| formula | space group | case | experimental value | theory | remark | E_f [eV atom⁻¹] |
|---|---|---|---|---|---|---|
| triclinic Nb2LuYO8 | No. 1 | - | - | MACE-MPA-0 (machine-learned potential) | - | -3.2 |
| Al2CS | R-3m | - | - | PBEsol | doubtful: it includes the strain energy of another functional's geometry | -0.4 |
| monoclinic MoWTe4 | No. 8 | 2D slab, 1 layer | - | BLYP | doubtful: it includes the strain energy of another functional's geometry | 0.0 |
| CdI2-type FeBr2 | P-3m1 | - | formation enthalpy = -249.8 kJ/mol (298 K) | MACE-MPA-0 (machine-learned potential) | doubtful: it includes the strain energy of another functional's geometry | -0.6 |
| hexagonal Fe2As | No. 189 | - | - | revPBE | doubtful: it includes the strain energy of another functional's geometry | 0.0 |
| GeBiInTe4 | R3m | - | - | rev-vdW-DF2 | - | -0.2 |
| monoclinic MgSiO3 | No. 12 | - | MgSiO3 (I): formation enthalpy = -1548.9 kJ/mol, or -3.2107 eV/atom (298.15 K, HF solution calorimetry) | PBEsol | - | -2.7 |
| orthorhombic AlCu2Ti3 | No. 59 | - | - | PBE | doubtful: it includes the strain energy of another functional's geometry | -0.2 |
| ZrSc3B2C4 | Amm2 | - | - | PBEsol | - | -0.6 |
| rhombohedral BeGePAs | No. 160 | - | - | PBEsol | - | -0.1 |
| Sb4Se3Te3 | Pm | sheet, 1 layer | - | r2SCAN+D3(BJ) | - | -0.1 |
| tetragonal Fe4MnB2Si | No. 140 | - | - | TPSS | doubtful: it includes the strain energy of another functional's geometry | -0.4 |